When an O vacancy holding one H (charge 0; as H on metal; the missing O was bonded to 2 In and 2 Zn; nearest metals In at 2.1 Å, Zn at 2.4 Å, In at 2.4 Å, Zn at 2.6 Å and Ga at 4.1 Å) in amorphous InGaZnO4 of low density (5.24 g/cm³) is calculated with HSE06 on r2SCAN geometries (remark: not checked against measurements; a learned potential made the glass; this form is never the stable one in HSE06), the overall ESR hyperfine broadening from In, Ga and H nuclei (standard deviation σ) is 582.3 mT, the square root of the second central moment of the full EPR spectrum due to In, Ga and H hyperfine interactions without the nucleus contributing most is 87.8 mT and the spin-density participation ratio normalised to a cell of about 170 atoms is 0.033.